DFT results

- 1T-Lu2CCl2: r²SCAN+D3(BJ) bulk modulus 46 GPa
- SrAg4Ge3 (P4/mmm): DFT-HSE06 bulk modulus 69 GPa